Computed values

## Mg2Cd3S3Te2 (space group R3m)
SevenNet-l3i5 (machine-learned potential) results
formation energy: -0.77 eV per atom

## Ni8ZnHg5Ge2 (space group Amm2)
DFT (PBEsol) results
formation energy: 0.03 eV per atom

## IrV2C (space group P63/mmc, hexagonal)
DFT (PBEsol) results
formation energy: -0.60 eV per atom

## SnTi3 (space group Pmmn, orthorhombic)
DFT (PBEsol) results
formation energy: -0.34 eV per atom

## In3AgCu2Mg6Ba3 (space group Fmm2, orthorhombic)
DFT (PBEsol) results
formation energy: -0.19 eV per atom

## Pt7Cu2 (space group P-31m)
MS2 results
remark: doubtful: it includes the strain energy of another functional's geometry
formation energy: -0.07 eV per atom

## TaB2 (space group I41/amd, tetragonal)
BEEF-vdW results
remark: doubtful: it includes the strain energy of another functional's geometry
formation energy: -0.63 eV per atom
lab value: TaB2 (hexagonal, P6/mmm): formation enthalpy = -209.2 kJ/mol (298 K)

## Mo3Ta2S5Se5 (space group Cm, monoclinic)
DFT (r2SCAN) results
remark: doubtful: it includes the strain energy of another functional's geometry
formation energy: -0.94 eV per atom

## AuHf4GeN2 (space group P-6m2, hexagonal)
DFT (r2SCAN) results
formation energy: -1.19 eV per atom

## Sc3CAs (space group Cmcm)
PET-OMat-S (machine-learned potential) results
formation energy: -0.89 eV per atom

## Hf2SiGeO8 (space group I-4m2)
DFT (r2SCAN) results
formation energy: -3.20 eV per atom

## Sc4Ru3Co (space group I4/mmm)
r2SCAN+rVV10 results
remark: doubtful: it includes the strain energy of another functional's geometry
formation energy: -0.50 eV per atom

## AlBaLiF6 (space group P312, trigonal)
DFT (LDA) results
remark: doubtful: it includes the strain energy of another functional's geometry
formation energy: -3.76 eV per atom

## Pt12Si3Ge (space group P-42m, tetragonal)
PET-OMat-S (machine-learned potential) results
formation energy: -0.43 eV per atom

## Ga2SrB2O7 (space group R32, rhombohedral)
MACE-MPA-0 (machine-learned potential) results
formation energy: -2.51 eV per atom

## Lu5Ir2 (space group C2/c)
r2SCAN+SOC results
formation energy: -0.76 eV per atom

## Pt3VS4Se4 (space group Pm, monoclinic), 2D sheet, 1 layer
r2SCAN+D3(BJ) results
formation energy: -0.46 eV per atom

## W3SiGe5 (space group C2, monoclinic)
optB88-vdW results
formation energy: 0.19 eV per atom

## Bi4PtNi3Ti3 (space group Cm, monoclinic)
hybrid DFT (HSE06) results
formation energy: -0.44 eV per atom

## PtCaP (space group P63/mmc, hexagonal)
r2SCAN+SOC results
remark: doubtful: it includes the strain energy of another functional's geometry
formation energy: -1.24 eV per atom

## TiSTe (space group R-3m, rhombohedral), 2D sheet, 1 layer
HSE06+D3(BJ) results
remark: doubtful: it includes the strain energy of another functional's geometry
formation energy: -1.04 eV per atom

## PtCo8 (space group I4/mmm)
PET-OMat-S (machine-learned potential) results
formation energy: -0.01 eV per atom

## CuIr2Sc3 (space group Cmmm, orthorhombic)
DFT (LDA) results
remark: doubtful: it includes the strain energy of another functional's geometry
formation energy: -0.80 eV per atom

## Al15AgNi2Ti3 (space group Cm, monoclinic)
hybrid DFT (HSE06) results
formation energy: -0.17 eV per atom